1. amorphous InGaZnO4, O atom (bonded to 4 In at 2.09 to 2.32 Å), defect-free, quenched sample 8: LAK on r2SCAN geometries (remark: such values missed their lab check; a learned potential made the glass) ¹⁷O quadrupolar coupling constant C_Q -1.91 MHz
2. thermal ABC-type ALD of WSi2 (A = WO2Cl2, B = SiH4, C = H2) on Si-terminated tetragonal WSi2(112), doses: 10 Pa for 2 s then 100 Pa for 10 s then 100 Pa for 10 s, with 5 s purges: a mean-field microkinetic model on optB88-vdW//rev-vdW-DF2 (worse than guessing on published processes) (remark: this model missed its lab check; some by-products' volatility is assumed; saturation is unsure, as dense layers rebuild the surface; no growth of WSi2, with solid SiO2 favoured; that may be false, as this functional puts deposition too far uphill) net growth per cycle (GPC) of Si at 300 °C 0.00 atoms/nm², net growth per cycle (GPC) of W at 300 °C 0.00 atoms/nm², net growth per cycle (GPC) of Si at 400 °C 0.00 atoms/nm², net growth per cycle (GPC) of W at 400 °C 0.00 atoms/nm²
3. clean CoSi2(111) surface with Si-Co-Si trilayer termination, reaction SiMe3(NMe2) → C5H14NSi* + H* (by C-H scission; SiMe3(NMe2) = (dimethylamino)trimethylsilane), 1.10 nm² slab cell, gas phase at 10 Pa: transition-state theory on rev-vdW-DF2//r2SCAN+rVV10 (remark: this method missed its lab check on sticking probabilities; assumes that the H is carried off) lg(r_net / s⁻¹) per site, competing pathways excluded, T = 150 °C 3.4, lg(r_net / s⁻¹) per site, competing pathways excluded, T = 250 °C 2.7, lg(r_net / s⁻¹) per site, competing pathways excluded, T = 350 °C 2.3, lg(r_net / s⁻¹) per site, competing pathways excluded, T = 450 °C 2.0
4. SnO2 (P42/mnm) doped on the Sn site at an atomic ratio Sb/(Sb + Sn) = 3.12% (8.6×10²⁰ cm⁻³), periodic neutral impurities, r2SCAN lattice of the undoped host, spin-orbit coupling neglected: TASK on r2SCAN geometries (remark: not checked against measurements) free-electron-to-donor ratio n/ND 1
5. CH3CH2CH3(ads) on Ru(0001): r2SCAN+rVV10//rev-vdW-DF2 (remark: the same calculation in rev-vdW-DF2 missed its lab check) Ead (negative = bound) -0.53 eV, formation energy ΔEf with respect to gaseous CH4 and H2 0.98 eV
6. fluorosilicate glass (SiOF) with 7% F (modelled as Si36F8O68), reaction Si-O + H2O → Si-OH + H-O of one molecule with one Si-O bond, at one 1.63 Å bond picked as typical, with the attacked Si bonded to 4 O, and the leaving O to 2 Si at an angle of 130° to the bond: r2SCAN on r2SCAN+rVV10 geometries (remark: barely checked against measurements; the glass is a bond-switching model; probably about 0.2 eV too low, to judge by coupled cluster on molecules) energy of the activated complex relative to the free gas and the bare glass 1.53 eV, Ea (from the molecule's lowest state next to the bond) 1.08 eV
7. WC (P-6m2, no. 187), free-standing (0001) slab, 0.99 nm thick,, 7 atomic layers, W-terminated on both sides, T = 300 K, transport along [11-20]: r2SCAN meta-GGA (remark: not checked against measurements) ballistic conductance per unit width G/W 6.01 G₀/nm, ballistic conductance per unit area 0.469 ×10¹⁵ S/m², ratio of ballistic conductance per cross-sectional area to that of the bulk 1.77, relative conductivity σ/σ_bulk (constant-τ approximation, same τ for both) 1.71
8. orthorhombic Pca2₁ HfO2, (001)-oriented layer strained biaxially by -1%, whole-crystal polarization flip in which oxygen goes through the planes of metal atoms, by way of Pbcm: r2SCAN meta-GGA (remark: the same calculation in r2SCAN+rVV10 missed its lab check; real films switch at far lower fields) ideal coercive field from the steepest point of the switching energy profile, forward 18.8 MV/cm, intrinsic switching field from the maximum slope of the energy path, backward 18.8 MV/cm